We ran MACE-MPA-0 (machine-learned potential) on AlB2-type NbB2 (space group P6/mmm) (+1.2% shear strain between [11-20] and [0001]) and found that its lowest zone-centre optic mode frequency (negative when imaginary) is 351.7 cm⁻¹. We ran DFT (PBEsol) on AgBa$_2$Cu$_3$O$_4$ (space group No. 12) (-1% uniaxial strain parallel to [010]) and found that its lowest zone-centre optic mode frequency (negative when imaginary) is 22.99 cm⁻¹, its average high-frequency dielectric constant is 6.265 and its directionally averaged long-wavelength refractive index is 2.503. We ran DFT (r2SCAN) on Mg3MoP4 (space group Pmn21) and found that its lowest zone-centre optic mode frequency (negative when imaginary) is 62.63 cm⁻¹. We ran DFT (PBEsol) on Ga$_4$N$_3$P (space group No. 215) and found that its lowest zone-centre optic mode frequency (negative when imaginary) is 149.0 cm⁻¹, its orientation-averaged phonon thermal conductivity at room temperature is 51.90 W/mK and its orientation-averaged phonon thermal conductivity at room temperature for isotopically pure material is 54.98 W/mK. When 2H-silver ((11$\bar{2}$0) biaxial strain, ε$_∥$ = +2%, ε$_⊥$ = 0) is calculated with GFN1-xTB (tight binding), the lowest zone-centre optic mode frequency (negative when imaginary) is 54.02 cm⁻¹. When AgLa$_2$Mg (space group No. 38) is calculated with vdW-DF (remark: doubtful: it relaxed to a cell whose proportions differ from the given one's by over 8%), the lowest zone-centre optic mode frequency (negative when imaginary) is 66.95 cm⁻¹. We ran DFT (PBEsol) on KLiTe$_2$Zn (space group No. 119) and found that its lowest zone-centre optic mode frequency (negative when imaginary) is 69.51 cm⁻¹, its average high-frequency dielectric constant is 6.398, its orientation-averaged phonon thermal conductivity at room temperature is 1.066 W/mK, its κ$_L$ perpendicular to c at room temperature is 1.283 W/mK, its lattice thermal conductivity κ$_L$ along c at room temperature is 0.631 W/mK and its orientation-averaged phonon thermal conductivity at room temperature for isotopically pure material is 1.088 W/mK. We ran N12-SX on Ba$_2$H$_5$Ir (space group No. 107) and found that its lowest zone-centre optic mode frequency (negative when imaginary) is 89.75 cm⁻¹.